DFT results

When the point defect Se_O in β-Ga2O3 in C2/m (threefold O site, two Ga_oct neighbors, charge +2, off-center Se, free-carrier scattering neglected, 1e20 cm⁻³ defects, directional average) is calculated with PBEsol (partly with r2SCAN force constants) + T-matrix and Boltzmann transport (remark: the same calculation in r2SCAN missed its lab check on dopants that give free carriers; the defect's scattering is probably a little low), the lattice thermal conductivity at 200 K is 16.8 W/(m K), the lattice thermal conductivity at 400 K is 9.27 W/(m K) and the lattice thermal conductivity at 600 K is 6.54 W/(m K). We ran HSE06 (partly with r2SCAN force constants) + T-matrix and Boltzmann transport on the point defect Cd_Si in 4H-SiC (hexagonal Si position in the 4H lattice, charge q = +1, 3 unpaired e⁻, free-carrier scattering omitted, defects at 1E20/cm3, directional avg.) (remark: the same calculation in r2SCAN missed its lab check on dopants that give free carriers; the defect's scattering is probably a little low; leaves out scattering by the defect's spin or reorientation; from a small supercell, whose images affect the defect strongly) and found that its lattice thermal conductivity at 200 K is 230 W/(m K), its lattice thermal conductivity at 400 K is 127 W/(m K) and its lattice thermal conductivity at 600 K is 91.8 W/(m K). When the point defect Hf_In in hexagonal InN (defects of charge +1 at 1×10²⁰ cm⁻³, no scattering by free electrons or holes, mean over crystal directions) is calculated with HSE06 (partly with r2SCAN force constants) + T-matrix and Boltzmann transport (remark: the same calculation in r2SCAN missed its lab check on dopants that give free carriers; the defect's scattering is probably a little low), the lattice thermal conductivity at 200 K is 159 W/(m K), the lattice thermal conductivity at 400 K is 75.4 W/(m K) and the lattice thermal conductivity at 600 K is 47.9 W/(m K). We ran HSE06 (partly with r2SCAN force constants) + T-matrix and Boltzmann transport on the point defect Cr_In in bixbyite In2O3 in Ia-3 (In site symmetry C2, defect charge 0, 3 unpaired e⁻, N_def = 1e20 cm^-3) (remark: the same calculation in r2SCAN missed its lab check; leaves out scattering by the defect's spin or reorientation) and found that its lattice thermal conductivity at 200 K is 20.6 W/(m K), its lattice thermal conductivity at 400 K is 8.98 W/(m K) and its lattice thermal conductivity at 600 K is 6.06 W/(m K). We ran HSE06 (partly with r2SCAN force constants) + T-matrix and Boltzmann transport on the point defect Au_In in ZB InAs (neutral charge state, spin moment 2 μ_B, defect density 1×10²⁰ cm⁻³) (remark: the same calculation in r2SCAN missed its lab check; leaves out scattering by the defect's spin or reorientation; from a small supercell, whose images affect the defect strongly) and found that its lattice thermal conductivity at 200 K is 12.0 W/(m K), its lattice thermal conductivity at 400 K is 7.36 W/(m K) and its lattice thermal conductivity at 600 K is 5.38 W/(m K). When the point defect Mo_B in cubic BAs (neutral charge state, 1 unpaired electron, defect concentration 1 × 10²⁰ cm⁻³) is calculated with r2SCAN + T-matrix and Boltzmann transport (remark: this method missed its lab check; leaves out scattering by the defect's spin or reorientation; rough, as its electronic state depends on the k-points), the lattice thermal conductivity at 200 K is 156 W/(m K), the lattice thermal conductivity at 400 K is 104 W/(m K) and the lattice thermal conductivity at 600 K is 84.7 W/(m K). We ran r2SCAN + T-matrix and Boltzmann transport on the point defect Cu_i in diamond cubic Si (neutral charge state, 1 unpaired electron, defect concentration 1 × 10²⁰ cm⁻³) (remark: this method missed its lab check; leaves out scattering by the defect's spin or reorientation; sensitive to a small gap between the defect's levels) and found that its lattice thermal conductivity at 200 K is 112 W/(m K), its lattice thermal conductivity at 400 K is 63.6 W/(m K) and its lattice thermal conductivity at 600 K is 45.0 W/(m K). When the point defect Er_Ga in zinc-blende GaSb in F-43m (uncharged, Er shifted off its lattice site, akin to an interstitial next to a vacancy, 1E20 defects per cm³) is calculated with r2SCAN + T-matrix and Boltzmann transport (remark: this method missed its lab check), the lattice thermal conductivity at 200 K is 13.9 W/(m K), the lattice thermal conductivity at 400 K is 8.76 W/(m K) and the lattice thermal conductivity at 600 K is 6.57 W/(m K). We ran r2SCAN + T-matrix and Boltzmann transport on Fe on Zr's site in monoclinic ZrO2 in P21/c (charge -1, 5 unpaired electrons, no free-carrier scattering, 1e20 defects/cm³, averaged over directions) (remark: this method missed its lab check on dopants that give free carriers; the defect's scattering is probably a little low; leaves out scattering by the defect's spin or reorientation; the host's anharmonic force constants fit less well than usual) and found that its lattice thermal conductivity at 200 K is 13.4 W/(m K), its lattice thermal conductivity at 400 K is 7.13 W/(m K) and its lattice thermal conductivity at 600 K is 5.09 W/(m K). When Ag on In's site in ZnInGaO4 in R3m (ordered model, neutral, 2 unpaired electrons, 1e20 defects/cm³, averaged over directions) is calculated with HSE06 (partly with r2SCAN force constants) + T-matrix and Boltzmann transport (remark: the same calculation in r2SCAN missed its lab check; leaves out scattering by the defect's spin or reorientation; the change in the bonds probably reaches beyond the atoms calculated; the real, disordered material conducts heat much less well), the lattice thermal conductivity at 200 K is 39.7 W/(m K), the lattice thermal conductivity at 400 K is 16.5 W/(m K) and the lattice thermal conductivity at 600 K is 10.4 W/(m K). When interstitial C in zinc-blende GaP in F-43m (charge +1, 1 unpaired electron, no free-carrier scattering, 1e20 defects/cm³) is calculated with PBEsol (partly with r2SCAN force constants) + T-matrix and Boltzmann transport (remark: the same calculation in r2SCAN missed its lab check on dopants that give free carriers; the defect's scattering is probably a little low; leaves out scattering by the defect's spin or reorientation; from a small supercell, whose images affect the defect strongly), the lattice thermal conductivity at 200 K is 44.9 W/(m K), the lattice thermal conductivity at 400 K is 25.4 W/(m K) and the lattice thermal conductivity at 600 K is 18.3 W/(m K). We ran PBEsol (partly with r2SCAN force constants) + T-matrix and Boltzmann transport on interstitial Co in zinc-blende GaAs in F-43m (charge +1, 2 unpaired electrons, no free-carrier scattering, 1e20 defects/cm³) (remark: the same calculation in r2SCAN missed its lab check on dopants that give free carriers; the defect's scattering is probably a little low; leaves out scattering by the defect's spin or reorientation) and found that its lattice thermal conductivity at 200 K is 34.7 W/(m K), its lattice thermal conductivity at 400 K is 18.5 W/(m K) and its lattice thermal conductivity at 600 K is 12.5 W/(m K). When the point defect Sr_Si in β-Si3N4 in P6_3/m (q = -2, Sr relaxed off-site to a vacancy–interstitial-like geometry, no electron–phonon scattering, defect density 1e20 cm⁻³, isotropic average) is calculated with PBEsol (partly with r2SCAN force constants) + T-matrix and Boltzmann transport (remark: the same calculation in r2SCAN missed its lab check on dopants that give free carriers; the defect's scattering is probably a little low; this method makes the pure crystal's conductivity far too high), the lattice thermal conductivity at 200 K is 68.9 W/(m K), the lattice thermal conductivity at 400 K is 43.8 W/(m K) and the lattice thermal conductivity at 600 K is 33.5 W/(m K). When interstitial Mg in monoclinic HfO2 in P21/c (charge +2, no free-carrier scattering, 1e20 defects/cm³, averaged over directions) is calculated with PBEsol (partly with r2SCAN force constants) + T-matrix and Boltzmann transport (remark: the same calculation in r2SCAN missed its lab check on dopants that give free carriers; the defect's scattering is probably a little low; the host's anharmonic force constants fit less well than usual), the lattice thermal conductivity at 200 K is 15.8 W/(m K), the lattice thermal conductivity at 400 K is 8.19 W/(m K) and the lattice thermal conductivity at 600 K is 5.74 W/(m K). We ran HSE06 (partly with r2SCAN force constants) + T-matrix and Boltzmann transport on interstitial Ni in wurtzite AlN in P63mc (charge +1, 1 unpaired electron, no free-carrier scattering, 1e20 defects/cm³, averaged over directions) (remark: the same calculation in r2SCAN missed its lab check on dopants that give free carriers; the defect's scattering is probably a little low; leaves out scattering by the defect's spin or reorientation) and found that its lattice thermal conductivity at 200 K is 154 W/(m K), its lattice thermal conductivity at 400 K is 94.3 W/(m K) and its lattice thermal conductivity at 600 K is 69.9 W/(m K).